SiC [P3m1], N substituting for C (site 2 of 5), 1 in 20
functional: PBEsol
lattice parameter along the a axis: 3.076 Å
lattice parameter c: 12.56 Å
average bond length at the dopant site (4 nearest neighbors): 1.914 Å
volume change per atom: -0.586 %

PtSe4Sn [C2/c, no. 15]
functional: PBE+D3(BJ)
lattice parameter along the a axis: 10.88 Å
cell length b: 7.596 Å
lattice parameter c: 6.597 Å
D_calc: 7.676 g cm⁻³
average nearest-neighbor distance: 2.553 Å
angle between the a and c axes of the conventional cell: 90.25 degrees